Simulation summary

formula  space group  method  volume [Å³ per atom]
In2Ga3As5  Imm2  DFT-PBE  26.0